1T-TiSe2 [P-3m1] by rev-vdW-DF2 -> N(E) within ~0.2 eV of E_F 0.302 states/eV per atom, average Fermi velocity 3.809 10⁵ m/s
zinc-blende InBi, (110) face, 11.8 Å film by DFT (LDA) -> EA 4.26 eV
orthorhombic NaO4Cl [Cmcm], neutral V_Cl, 36-atom cell by DFT-PBEsol -> average outward relaxation of the first-neighbor shell around the defect -0.219 Å, largest displacement of a host atom 1.039 Å
HfTi2N3 [Immm], (001) face, 13.9 Å film by RPBE (remark: doubtful: it includes the strain energy of another functional's geometry) -> γ_surf 2.50 J/m^2